Simulation summary

Crystal & Space group & Case & Functional & Remark & Result \\
\hline
Ir1 Rh5 V1 W1 & Amm2 & - & HSE12s & - & electronic density of states near the Fermi level (within about 0.4 eV) 0.488 states/eV per atom; enthalpy of mixing ΔH$_{mix}$ from the Amm2 end members W$_2$IrRh$_5$ and V$_2$IrRh$_5$ -4.508 meV atom⁻¹ \\
MnNi6Zn & P4/mmm & Cu substituting for Zn, 1 in 4 & r2SCAN & - & electronic density of states near the Fermi level (within about 0.4 eV) 0.737 states/eV per atom; spin polarization near the Fermi level -46.43 %; net spin magnetic moment per cell 27.37 Bohr magnetons; largest local magnetic moment (spin contribution) 3.577 Bohr magnetons \\
HfZrGe2 & R-3m & neutral Hf vacancy, 52-atom cell & AM05 & - & electronic density of states near the Fermi level (within about 0.4 eV) 0.348 states/eV per atom \\
ruthenium(IV) oxide & P4$_2$/mnm & - & LDA & - & electronic density of states near the Fermi level (within about 0.4 eV) 0.706 states/eV per atom \\
As3 Ge1 La6 S2 & P-1 & substitutional P on the As site (site 2 of 2), 1 in 9 & LDA & - & electronic density of states near the Fermi level (within about 0.4 eV) 0.281 states/eV per atom \\
Ti5Pd & Cmmm & W substituting for Ti (site 3 of 3), 2.22% W & HSE06 & - & electronic density of states near the Fermi level (within about 0.4 eV) 0.783 states/eV per atom \\
Bi1 La3 Sn4 & I4/mcm & - & r2SCAN & - & electronic density of states near the Fermi level (within about 0.4 eV) 0.532 states/eV per atom \\
N4 Nb2 Ta1 V1 & P-6m2 & substitutional W on the vanadium site, 1 in 4 & r2SCAN & - & electronic density of states near the Fermi level (within about 0.4 eV) 0.111 states/eV per atom \\
As3 In8 N5 & P3m1 & neutral In vacancy (site 4 of 8), 48-atom cell & PBEsol & - & electronic density of states near the Fermi level (within about 0.4 eV) 0.141 states/eV per atom \\
Hf2 Mg1 Ni9 & P4/mmm & - & r2SCAN & - & electronic density of states near the Fermi level (within about 0.4 eV) 0.575 states/eV per atom; spin polarization near the Fermi level -41.67 %; largest local magnetic moment (spin contribution) 0.533 Bohr magnetons \\
infinite-layer barium cuprate & - & - & HSE06 & - & electronic density of states near the Fermi level (within about 0.4 eV) 0.144 states/eV per atom \\
ordered Sr$_4$As$_{0.5}$P$_{2.5}$ & I-4 & neutral H interstitial defect, 28-atom cell & MGGAC & - & electronic density of states near the Fermi level (within about 0.4 eV) 0.745 states/eV per atom \\
Ca2 Pd1 Pt1 Sn4 & Amm2 & neutral Pd vacancy, 32-atom cell & r2SCAN & - & electronic density of states near the Fermi level (within about 0.4 eV) 0.339 states/eV per atom \\
pentaniobium trisilicide & Fmmm & substitutional Fe on the Si site (site 1 of 3), 1 in 12 & HSE06 & - & electronic density of states near the Fermi level (within about 0.4 eV) 0.301 states/eV per atom; spin polarization near the Fermi level -9.46 %; net spin magnetic moment per cell 3.388 Bohr magnetons; largest local magnetic moment (spin contribution) 3.354 Bohr magnetons \\
cobalt distannide & I4/mcm & - & HSE03 & - & electronic density of states near the Fermi level (within about 0.4 eV) 0.352 states/eV per atom \\
WP2 & C2/m & neutral Cu interstitial, 36-atom cell & HISS & doubtful: the average over energy may be far from the value at the Fermi level itself, and can even change the other way & electronic density of states near the Fermi level (within about 0.4 eV) 0.177 states/eV per atom \\
Co1 Rh1 Sn1 Zn1 & F-43m & - & LDA & - & electronic density of states near the Fermi level (within about 0.4 eV) 0.608 states/eV per atom; largest local magnetic moment (spin contribution) 0.000 Bohr magnetons \\
Bi4 In5 Sn2 & P2/m & neutral Bi-on-Sn antisite, 33-atom cell & AM05 & - & electronic density of states near the Fermi level (within about 0.4 eV) 0.489 states/eV per atom \\
CuIn5 & I4/mcm & Fe substituting for Cu, 1 in 4 & rMS-RPBEl & doubtful & electronic density of states near the Fermi level (within about 0.4 eV) 0.348 states/eV per atom \\
Ag1 Sb5 Sn4 & I4/mmm & neutral Sb vacancy (next to 4 Ag and 2 Sn), 50-atom cell & rSCAN & - & electronic density of states near the Fermi level (within about 0.4 eV) 0.461 states/eV per atom \\
S1 Sn1 Te1 & I4$_1$md & neutral S-on-Sn antisite, 24-atom cell & r2SCAN & - & electronic density of states near the Fermi level (within about 0.4 eV) 0.243 states/eV per atom \\
Ba1 Ga4 Pt2 Rh1 & R-3m & - & BEEF-vdW & - & electronic density of states near the Fermi level (within about 0.4 eV) 0.445 states/eV per atom \\
Pt3 Se8 Sn1 & P-3m1 & - & optB88-vdW & - & electronic density of states near the Fermi level (within about 0.4 eV) 0.175 states/eV per atom \\
Fe1 Sb5 Ti10 & C2 & - & r2SCAN+rVV10 & - & electronic density of states near the Fermi level (within about 0.4 eV) 0.857 states/eV per atom; spin polarization near the Fermi level 2.92 %; largest local magnetic moment (spin contribution) 2.508 Bohr magnetons \\